r²SCAN+rVV10 gives orthorhombic Cs3YAs2 (No. 72) a magnetic moment of 0.00 μB per atom.

r²SCAN predicts that rhombohedral KAgSc2S4 (No. 160) has a magnetic moment of 0.00 μB per atom.